optB88-vdW//r2SCAN+rVV10 predicts that the reaction BuSH → C4H9S* + H* (by C-H scission; BuSH = butanethiol) on bare Ru(10-10) (0.92 nm² cell) (remark: not checked against measurements; its electronic state is in doubt; r2SCAN+rVV10's magnetism here may be an artefact) has a ΔE$_{rxn}$ (separated reactants → adsorbed products) of -2.06 eV.
r2SCAN+rVV10//rev-vdW-DF2 predicts that the reaction TiF4(g) + 4 SiH3N(CH3)2(g) → TiSi2(s) + 4 CH3NCH2(g) + 2 SiF2(g) + 8 H2(g) (remark: this method missed its lab check, putting depositions too far uphill) has an E$_{elec}$(products) − E$_{elec}$(reactants) of 8.74 eV, a reaction free energy at 200 °C with each gas at 1 bar of 2.30 eV, a reaction free energy at 300 °C with each gas at 1 bar of 1.17 eV and a reaction free energy at 400 °C with each gas at 1 bar of 0.03 eV.
r2SCAN gives a Ga atom (neighbours O at 1.87, 1.92, 1.92 and 1.92 Å; nearest metal Ga at 2.77 Å; 1.81 Å from the defect) at an O vacancy (charge +1; the missing O was bonded to 3 Ga; nearest metals Ga at 1.5 Å, Ga at 1.8 Å, Ga at 2.3 Å, Ga at 3.2 Å and Ga at 3.3 Å) in amorphous Ga2O3 (remark: not checked against measurements; a learned potential made the glass; this method's Ga and In couplings were 30 to 70% too small in two measured radicals; the isotropic part lacks core polarization; this form is never the stable one in HSE06) a ⁶⁹Ga isotropic HFC constant of 758 MHz, a smallest-magnitude ⁶⁹Ga A-tensor principal value of 707 MHz, a principal value of A(⁶⁹Ga) with the second-largest magnitude of 711 MHz and a ⁶⁹Ga hyperfine tensor eigenvalue of greatest magnitude of 855 MHz.
r2SCAN+rVV10 predicts that CF3COOH adsorbed on clean TiN(100) (cell footprint 1.16 nm²) (remark: not checked against measurements) has a molecular ΔE$_{ads}$ (negative for binding) of -1.70 eV.